First-principles data

According to r2SCAN+rVV10, Au3SbSe4 (C2/c, monoclinic) has a formation energy of -0.11 eV per atom.
At the r2SCAN+rVV10 level, CoCu2GeAs3 (P-1, triclinic) shows a formation energy of -0.08 eV per atom.
At the r2SCAN level, Ba2TcO3 (barium technetium oxide) (Immm, orthorhombic) shows a formation energy of -2.31 eV per atom.
According to r2SCAN, PtTi2O6 (platinum titanium oxide) (P21/c, monoclinic) has a formation energy of -2.41 eV per atom.
According to r2SCAN, W2MoN6 (R32) has a formation energy of -0.38 eV per atom.
At the r2SCAN level, CeYPaO6 (Cmmm) shows a formation energy of -3.92 eV per atom.
Experiment gives PtS (P42/mmc) a formation enthalpy of -82.5 kJ/mol (298 K). At the HSE06 level, platinum monosulfide (P42/m, tetragonal) shows a formation energy of -0.57 eV per atom.
At the r2SCAN level, the Mn-Co-Ir compound MnCoIr2 (P63/mmc, hexagonal) shows a formation energy of -0.11 eV per atom.
At the r2SCAN+rVV10 level, Cr2ZrSe5 (chromium zirconium selenide) (Cmc21, orthorhombic) shows a formation energy of -1.09 eV per atom.
At the r2SCAN level, K4Ti2ZnAs4 (P-42m) shows a formation energy of -0.64 eV per atom.
At the r2SCAN+rVV10 level, Bi2Sb3P3 (P-1) shows a formation energy of 0.02 eV per atom.
According to r2SCAN, Ga2Ge (C2) has a formation energy of 0.07 eV per atom.
According to r2SCAN, Cu2ZrGeO6 (P1) has a formation energy of -1.82 eV per atom.
According to r2SCAN+rVV10, Y2ZrGeSe6 (P21/m, monoclinic) has a formation energy of -1.56 eV per atom.
According to r2SCAN+rVV10, Ga2Sn2O5 (gallium tin oxide) (Cmmm, orthorhombic) has a formation energy of -1.58 eV per atom.
At the r2SCAN+rVV10 level, Ni3GaP3 (nickel gallium phosphide) (Pmm2, orthorhombic) shows a formation energy of -0.46 eV per atom.